Simulation summary

| Compound | Functional | Remark | Result |
|---|---|---|---|
| Ta3Hf on amorphous HfO2 | r²SCAN | a learned potential made the glass; this method failed a lab check: effective work function on HfO₂ | effective work function 3.57 eV |
| Pmc21 AlInN2(010) [wurtzite (10-10)] on F-43m BN(100) | r²SCAN+rVV10 | - | work of separation 2.50 J/m²; shortest distance across 1.47 Å; interface dipole -1.42 eV |
| Pbcn FeAl3Si2(100) on P-3m1 ThCu2P2(10-11) | r²SCAN+rVV10 | this method failed a lab check: work of separation | work of separation 1.46 J/m² |
| La4Ti3O12(0001) (R-3) with a Mg2GeO4(111) (Fd-3m) overlayer | r²SCAN+rVV10 | - | work of separation 2.87 J/m²; shortest distance across 2.03 Å; interface dipole -0.500 eV |
| CuGaTe2(110) (I-42d) grown on SnF4(001) (I4/mmm) | r²SCAN+rVV10 with HSE06 band edges | - | valence offset (film less substrate) 5.21 eV; conduction offset (film less substrate) 0.871 eV |
| R-3c TeO3(01-12) on P63mc ZnO(10-10) | r²SCAN+rVV10 with HSE06 band edges | - | valence offset (film less substrate) -1.89 eV; conduction offset (film less substrate) -1.27 eV |
| PbI2(0001) (P6_3mc) [4H polytype] with an YGa2(11-20) (P6/mmm) overlayer | r²SCAN+rVV10 | - | shortest distance across 3.29 Å; interface dipole 0.361 eV |
| K2S(110) (Fm-3m) grown on Al2O3(01-12) (R-3c) | r²SCAN+rVV10 with HSE06 band edges | - | valence offset (film less substrate) 1.88 eV; conduction offset (film less substrate) -2.96 eV |